Simulation summary

crystal & case & theory & remark & result \\
\hline
bare (100) face of TiN & reaction Mo(CO)6 → Mo(CO)5* + CO* at a full inhibitor layer of benzotriazole (bound by benzotriazole → C6H4N3* + ½ H2; 5.0 per nm²), less one molecule per cell,, lateral cell area: 1.78 nm² & rev-vdW-DF2//r2SCAN+rVV10 & not checked against measurements; a higher saddle may lie on the way & transition-state energy (relative to the separated reactants) 3.52 eV; activation barrier (from the adsorbed state) 3.84 eV; shift of the transition-state energy by the inhibitor (inhibited less uninhibited surface, each at its best site) 4.10 eV \\
clean Cu(111) surface & reaction Ru(EtCp)2 → C14H17Ru* + H* (by C-H scission; Ru(EtCp)2 = bis(ethylcyclopentadienyl)ruthenium) at a full inhibitor layer of 1-hexene (bound by BuCHCH2 → C6H11* + ½ H2; 2.7 per nm²), lateral cell area: 1.48 nm² & rev-vdW-DF2//r2SCAN+rVV10 & not checked against measurements; an unconfirmed saddle & transition-state energy (relative to the separated reactants) 0.91 eV; activation barrier (from the adsorbed state) 1.68 eV; shift of the transition-state energy by the inhibitor (inhibited less uninhibited surface, each at its best site) 0.57 eV \\
amorphous SiO₂ with 4.1 OH/nm² & reaction O-H* + TiBr4 → O-TiBr3* + HBr at a full inhibitor layer of (dimethylamino)trimethylsilane (bound by SiMe3(NMe2) + H* → SiC3H9* + C2H7N; 2.8 per nm²), lateral cell area: 1.45 nm² & optB88-vdW//r2SCAN+rVV10 & not checked against measurements; one patch of a glass that a learned potential made; the slab has a lower form & transition-state energy (relative to the separated reactants) 1.54 eV; activation barrier (from the adsorbed state) 2.19 eV; shift of the transition-state energy by the inhibitor (inhibited less uninhibited surface, each at its best site) 1.77 eV; reaction energy (from the separated reactants to the adsorbed products) 0.53 eV; reaction energy (from the separated reactants to the separated products) 0.85 eV \\
clean Ru(0001) surface & reaction Ru(tmm)(CO)3 → Ru(tmm)(CO)2* + CO* (Ru(tmm)(CO)3 = tricarbonyl(trimethylenemethane)ruthenium) at a full inhibitor layer of imidazole (bound by imidazole → C3H3N2* + ½ H2; 4.4 per nm²), lateral cell area: 1.57 nm² & r2SCAN+rVV10 & not checked against measurements; a spectator ligand has slipped on or left its metal; the inhibitors move aside, over an unknown barrier & transition-state energy (relative to the separated reactants) 1.90 eV; activation barrier (from the adsorbed state) 2.54 eV; shift of the transition-state energy by the inhibitor (inhibited less uninhibited surface, each at its best site) 5.84 eV \\
amorphous HfO₂ with 6.7 OH/nm² & reaction O-H* + HfCpCl3 → O-Hf(C5H5)Cl2* + HCl (HfCpCl3 = trichloro(cyclopentadienyl)hafnium) at a full inhibitor layer of butanethiol (bound by BuSH + OH* → C4H9S* + H2O; 3.3 per nm²), lateral cell area: 1.19 nm² & rev-vdW-DF2//r2SCAN+rVV10 & not checked against measurements; from a constrained structure, not a true saddle; one patch of a glass that a learned potential made & transition-state energy (relative to the separated reactants) -0.17 eV; activation barrier (from the adsorbed state) 0.97 eV; shift of the transition-state energy by the inhibitor (inhibited less uninhibited surface, each at its best site) 0.78 eV \\
clean W(110) surface & reaction Ru(EtCp)2 → C14H17Ru* + H* (by C-H scission; Ru(EtCp)2 = bis(ethylcyclopentadienyl)ruthenium) at a full inhibitor layer of aniline (bound by aniline → C6H6N* + ½ H2; 2.7 per nm²), lateral cell area: 1.48 nm² & optB88-vdW//r2SCAN+rVV10 & not checked against measurements; the inhibitors move aside, over an unknown barrier & transition-state energy (relative to the separated reactants) 0.71 eV; activation barrier (from the adsorbed state) 1.89 eV; shift of the transition-state energy by the inhibitor (inhibited less uninhibited surface, each at its best site) 3.83 eV; reaction energy (from the separated reactants to the adsorbed products) -0.29 eV \\
amorphous Al2O3 with 7.2 OH per nm² & reaction MoCl5 → MoCl4* + Cl* at a full inhibitor layer of 1,2-ethanedithiol (bound by ethanedithiol + OH* → C2H5S2* + H2O; 2.7 per nm²), 1.11 nm² cell & optB88-vdW//r2SCAN+rVV10 & not checked against measurements; from a constrained structure, not a true saddle; one patch of a glass that a learned potential made; the slab has a lower form & transition-state energy (relative to the separated reactants) -0.27 eV; activation barrier (from the adsorbed state) 1.18 eV; shift of the transition-state energy by the inhibitor (inhibited less uninhibited surface, each at its best site) 1.31 eV \\